Calculated properties

Compound & Symmetry & Theory & Atomic volume [Å³/atom] \\
\hline
Ba4Sb2IBr & R-3m & r2SCAN+rVV10 & 43 \\
Th-Mn-Fe-Co compound Th$_{3}$Mn$_{2}$Fe$_{5}$Co$_{2}$ & C2/m & DFT-r2SCAN & 17 \\
Li4IrO4 & I4/m & DFT-r2SCAN & 10 \\
O8 Sc1 Se2 Tl1 & P-3m1 & DFT-r2SCAN & 17 \\